First-principles data

| Compound | Case | Method | Remark | Result |
|---|---|---|---|---|
| hydrogen interstitial close to the amorphous Al2O3/amorphous SiO2 interface | 3.5 Å from interface 2 in a-SiO2, bonded to 1 O for q = +1 and to 2 Al for q = -1 | HSE06 | one site in one model; a metastable level; not converged with the cell's size; its depth differs with its charge; this method missed its lab check; includes rebonding | 1D configuration coordinate offset ΔQ, charge states +1/0 11.7 amu^½ Å |
| interstitial carbon close to the interface of SiO2 with the (11-20) face of 4H-SiC | 0.8 Å into the amorphous SiO2 from interface 1, bonded to 1 C + 1 O at charge +2, bonded to 1 C + 1 O + 1 Si at charge 0 | HSE06 | one site in one model; this method missed its lab check; includes rebonding | 1D configuration coordinate offset ΔQ, charge states +2/0 5.9 amu^½ Å |